Simulation summary

| compound | symmetry | case | functional | remark | result |
|---|---|---|---|---|---|
| orthorhombic Si2C3 | No. 74 | +2.4% equibiaxial strain in (010), other strain components zero | GFN1-xTB (tight binding) | - | E_strained − E_unstrained 27.90 meV per atom; average in-plane stress (tensile positive) 15.52 GPa |
| tetragonal ZrMn2Pd9 | No. 123 | - | PBEsol+DMFT | - | maximum long-time d-shell magnetic moment in the paramagnetic phase 4.059 μB; max. d-shell μ_inst 4.145 μB |
| cubic Pd3Si | No. 221 | - | DFT-PBEsol | without LO-TO splitting | highest optical phonon frequency at Γ 249 cm^-1 |
| Sc2SbSe | Pmmn | - | PET-OMAD-S (machine-learned potential) | - | V/N 22.6 Å^3/atom |
| Rb2PuO2Cl4 | C2/m | +1.6% biaxial strain in the (001) plane | DFT-PBEsol | - | distance from Pu to its farthest first-shell neighbor 1.748 Å; lattice strain Δd/d_0 of the (001) planes -1.216 % |
| rhombohedral Hf2V2C3N | No. 166 | - | DFT-HSE06 | - | elastic tensor component C33 545.8 GPa; elastic tensor component C44 216.8 GPa; Poisson's ratio (Voigt–Reuss–Hill average) 0.210; aggregate compressional wave velocity V_P 7.430 km/s; transverse elastic wave velocity in the polycrystal 4.502 km/s; elastic-constant Debye temperature T_D 678.8 K |
| monoclinic Au7In2Ga2 | No. 12 | - | DFT-PBEsol | - | electronic DOS in a window of about ±0.4 eV centered on the Fermi energy 0.284 states/eV per atom; Hill-averaged shear modulus G_H 19.43 GPa; polycrystalline Young's modulus (Hill) 54.83 GPa; Poisson's ratio (Voigt–Reuss–Hill average) 0.411; aggregate compressional wave velocity V_P 3.072 km/s; transverse elastic wave velocity in the polycrystal 1.195 km/s |
| trigonal Ca2AsI | No. 156 | strained +2.25% in shear between [0001] and [1-100] | DFT (LDA) | doubtful | hole effective mass (harmonic mean over directions) 0.976 m_0 |
| monoclinic C5H12N2S | No. 14 | under an applied pressure of 0.5 GPa | MS0 | - | hole effective mass (harmonic mean over directions) 3.326 m_0 |
| monoclinic Ga3BN3Sb | No. 8 | under an applied pressure of 9 GPa | WC | - | electronic DOS in a window of about ±0.2 eV centered on the Fermi energy 0.228 states/eV per atom |
| monoclinic La3Li2Ga2 | No. 12 | - | DFT-r2SCAN | - | V/N 26.0 Å^3/atom |
| tetragonal Sc2Pt8As | No. 123 | - | DFT-PBEsol | - | V/N 15.8 Å^3/atom |
| monoclinic SrTa2O6 (strontium metatantalate) | No. 12 | +1.5% equibiaxial strain in (100), other strain components zero | BEEF-vdW | - | electron band mass 1.25 m_0 |
| trigonal Ga3Al5N7P | No. 156 | - | PET-MAD-S 1.6 (machine-learned potential) | - | elastic tensor component C44 81.88 GPa; Poisson's ratio (Voigt–Reuss–Hill average) 0.271; H_V (empirical estimate) 13.93 GPa; aggregate compressional wave velocity V_P 8.368 km/s; transverse elastic wave velocity in the polycrystal 4.689 km/s; elastic-constant Debye temperature T_D 684.4 K |
| SnSi7C2Ge6 | R3m | -0.8% biaxial strain in the (0001) plane | DFT-PBEsol | - | E_strained − E_unstrained 1.566 meV per atom; average in-plane stress (tensile positive) -1.623 GPa |
| tetragonal Zr2TaSb | No. 123 | - | PET-OMat-S (machine-learned potential) | - | lowest ω_opt(Γ) (< 0 if imaginary) 113.8 cm^-1 |